Calculated properties

- rock-salt AlN co-doped with 4.17 at.% Be and 4.17 at.% Sn (cation basis), fully relaxed, single Al44Be2Sn2N48 SQS: r2SCAN (remark: the same calculation in r2SCAN+rVV10 missed its lab check) relative energy with respect to the wurtzite phase 393.6 meV per formula unit
- the gas-phase ion-pair formation e⁻ + SiPhCl3 → SiCl3⁻ + Ph⁺ + e⁻: CCSD(T)//ωB97X-D3(BJ) (remark: not checked against measurements) thermochemical threshold at 0 K 9.77 eV
- aqueous Al(OH)F(H2O)-OAl(OH)2(H2O) + HF2⁻ reaction (Al–O cleavage, Al2O3 cluster model), pathway with the entering group first bound to the metal, at 1 M etchant with 3 more explicit waters: ωB97M-V/C-PCM//B3LYP-D4 (remark: this method missed its lab check; includes the metal's uptake of water; the metal may hold too few waters; forms with a further bridge, which can be much lower, were left out) Gibbs free energy of association of the separated reactants into the reactant complex at 25 °C -46.3 kJ/mol, free energy of the Al–F bond-forming transition state TS1 relative to the isolated reactants at 25 °C -13.8 kJ/mol
- bare, unpassivated (-111) surface of the monoclinic polymorph of ZrO2, C atom (bonded to 3 H and C; one of 2 alike) of intact adsorbed ZnEt2, at a coverage of 0.75/nm²: r²SCAN ΔSCF on r²SCAN+rVV10 geometries (remark: not checked against measurements) C 1s XPS binding-energy shift relative to C bonded to 3 H and C in gaseous diethylzinc (DEZ) -0.68 eV, initial-state part of the C 1s shift (relative to C bonded to 3 H and C in gaseous ZnEt2) 0.72 eV, screening part of the C 1s XPS binding-energy shift relative to C bonded to 3 H and one C in gas-phase DEZ -1.40 eV